Simulation summary

NbSn2 in No. 70, (010) slab, 4.9 Å film by DFT-PBE → density of states within about 0.2 eV of the Fermi energy 0.670 states/eV per atom
ordered Mo0.5W0.5N in No. 187 by DFT (LDA) → density of states within about 0.4 eV of the Fermi energy 0.555 states/eV per atom
ZnSnSb2 in I-42d, (110) surface, 8.8 Å film by DFT (LDA) → valence band maximum below the vacuum level 4.68 eV
MnCdV2O7 in No. 5 by DFT (LDA) (remark: doubtful: it includes the strain energy of another functional's geometry) → formation energy referenced to the C2/m phases of Mn2V2O7 and Cd2V2O7 8.340 meV per atom
Hf3Se5Te in No. 146, nanosheet, 2 layers by PBE+D3(BJ) → computed direct gap Eg,dir 1.114 eV
ordered In0.5Ga0.5Sb in No. 156, (11-20) slab, 6.7 Å film by HSEsol → conduction band minimum below the vacuum level 4.35 eV
purple gold (Al2Au), (111) slab, 10.4 Å film by DFT (LDA) → work function Φ 4.45 eV
ordered Sn0.5Si0.5O2 in No. 20 by DFT-PBEsol → lattice constant a 7.208 Å, b 7.235 Å, lattice parameter c 7.477 Å
MgZn3Sn2O8 in R-3m by DFT-PBE → mean atomic volume 11.9 Å3/atom
w-boron nitride in No. 186, (10-10) slab, 8.8 Å film by DFT-PBEsol (remark: doubtful: it includes the strain energy of another functional's geometry) → E_surf 2.49 J/m2
ZrTiO4 in I41/a, (001) surface, 7.8 Å film by DFT (LDA) → conduction band minimum below the vacuum level 4.36 eV
GaAl2As2P in No. 156, (11-20) slab, 5.9 Å film by PBEsol+D3(BJ) → valence band maximum below the vacuum level 5.42 eV
In2PSb in P3m1, (11-20) surface, 8.7 Å film by r²SCAN+rVV10 → conduction band minimum below the vacuum level 3.79 eV
ordered ZnTe0.5S0.5 in No. 115 by DFT-r2SCAN → computed energy gap 1.45 eV [measured: ZnTe0.5S0.5 (alloy): band gap = 2.36 eV]
Nb3Al5 in No. 47, V_Al (q = 0) defect (site 1 of 4), 32-atom cell by DFT-PBEsol → density of states within about 0.4 eV of the Fermi energy 0.523 states/eV per atom
TaNb2C3 in No. 164, (10-10) slab, 5.4 Å film by PET-OMAD-S (machine-learned potential) → E_surf 3.49 J/m2
fcc palladium, (111) slab, 17.9 Å film by DFT-PBEsol → E_surf 1.75 J/m2 [measured: Pd (fcc, Fm-3m): mean surface energy = 2.1 J/m²]
β-NaS in P63/mmc, (11-20) surface, 4.5 Å film by DFT-r2SCAN → E_surf 0.41 J/m2
AlInN2 in P4/mmm, (110) surface, 4.4 Å film by HSE06@PBE → valence band maximum below the vacuum level 4.46 eV
CaLa2RuO6 in No. 148 by DFT-PBE → maximum local spin moment 1.459 Bohr magnetons
TiO2 in Fd-3m, F substituting for O, 25% F by PBE+U → computed max. energy gap near EF 3.567 eV, computed highest occupied to lowest unoccupied eigenvalue gap 0.000 eV [measured: undoped TiO2 (anatase, I41/amd): band gap = 3.2 eV (bulk)]
RuPd2NiGe2 in No. 115 by PET-OMat-S (machine-learned potential) (remark: without LO-TO splitting) → highest optical phonon frequency at Γ 274 1/cm
ordered Ga0.75Al0.25N in No. 215, Pb_Al defect, 1 in 4 by DFT-HSE06 → computed max. energy gap near EF 1.712 eV, computed highest occupied to lowest unoccupied eigenvalue gap 0.377 eV, net magnetic moment of the simulation cell (spin only) 0.968 Bohr magnetons, maximum local spin moment 0.150 Bohr magnetons [measured: Ga0.75Al0.25N (alloy, amorphous): optical gap = 4.1 eV (film, from transmission cutoff near 300 nm, UV-visible transmission)]
TiPBr in P3m1 by PET-OMat-S+D3(BJ) (machine-learned potential) → elastic constant C44 12.37 GPa, νH 0.234
ordered Si0.3Ge0.7 in No. 160, V_Si (q = 0) defect (site 3 of 3), 40-atom cell, Si-rich by vdW-DF2 (remark: doubtful: it includes the strain energy of another functional's geometry) → ΔEf 0.68 eV
GeAsSe in Pnna, sheet, 3 layers by PBEsol+D3(BJ) → me* 0.48 m_e
PbHgSe2 in R3m, sheet, 2 layers by rev-vdW-DF2 (remark: doubtful) → valence band maximum below the vacuum level 6.01 eV
Al2B4PN5 in C222 by DFT-r2SCAN → P–neighbour distance averaged over the 2 closest atoms 1.864 Å
SnGeSiN4 in No. 11, V_Ge (q = 0) defect, 28-atom cell by DFT-PBEsol → net magnetic moment of the simulation cell (spin only) 4 Bohr magnetons, maximum local spin moment 0.679 Bohr magnetons
CuGaSSe in Cc, (010) surface, 11.7 Å film by PET-OMAD-S (machine-learned potential) → E_surf 0.41 J/m2
PtSSe in No. 11 by MACE-MPA-0 (machine-learned potential) (remark: doubtful: it includes the strain energy of another functional's geometry) → ΔEf -0.32 eV atom⁻¹
HfNb3C4 in R-3m, neutral Nb vacancy (site 1 of 2), 32-atom cell, from the pure elements by MACE-MPA-0 (machine-learned potential) → ΔEf 5.63 eV